First-principles data

| Formula | Symmetry | Theory | Lattice constant a [Å] | Lattice constant c [Å] | Density [g/cm³] | Mean distance to the nearest neighbour [Å] | Shortest distance from Ga to its first shell of neighbours [Å] | Longest distance from Ga to its first shell of neighbours [Å] |
|---|---|---|---|---|---|---|---|---|
| Ga6TeS2Se3 | No. 150 | PBE+D3(BJ) | 6.524 | 16.03 | 4.762 | 2.442 | 2.372 | 2.655 |